Simulation summary

Task: estimate the vdW-DF3-opt2 result for NbHf2Te2 in I4/mmm.
Answer: formation energy -0.58 eV per atom

Task: estimate the r²SCAN+rVV10 with independent particles and HSE06's gap, where absorption reaches 1 per μm result for TiCaN2 in Pmmn.
Answer: photon energy at which absorption reaches 1 per μm 1.85 eV

Q: What does r2SCAN give for Zn3CuMg2 in P63/mmc?
A: The share of sunlight that a flat surface absorbs is 24 %, the plasmonic quality −ε1/ε2 at 300 nm is 1.51, the reflectance at 300 nm is 71 %, the transmittance of daylight through a film 10 nm thick is 16 % and the contrast of the reflectance between polarisations at 300 nm is 0 points.

Q: What does PBE with independent particles and HSE06's gap, at 589 nm give for Ca2HgBr6 in P-31m (gap: HSE06, wavelength: 589, thickness: 500)?
A: The refractive index at 589 nm is 2.11 and the birefringence at 589 nm is 0.018.